Q: What does DFT-LDA give for neutral N on the C site (N_C) in C2 Mn1 N2 S2 in #2 (28-atom supercell)?
A: The total magnetic moment per cell is 1 μ_B and the largest single-site spin moment (m_max) is 4.351 μ_B.

Q: What does HSE06 hybrid DFT give for the (110) surface of Sr3Al2Ge4 in C2/m (7.9 Å film)?
A: The calculated energy gap is 0.16 eV.